First-principles data

| crystal | space group | method | result |
|---|---|---|---|
| ordered Hf₂Sn₀.₅Si₀.₅ | P4/mcc, No. 124 | r²SCAN | bulk resistivity times mean free path along the axis where the product is largest 34.4 ×10⁻¹⁶ Ω m² |
| Ba₂Ag₄GaSn₃ | P4̄m2, No. 115 | r²SCAN | spectral extent of optical hyperbolicity 0.00 eV; absorptive part ε2 of the interband dielectric function averaged from 800 to 2500 nm 28 |